Computed values

## LaSiBi₂ in P4/mmm, tetragonal, in the LaGeBi₂ lattice
r2SCAN+rVV10 results
computed E_gap: 0.00 eV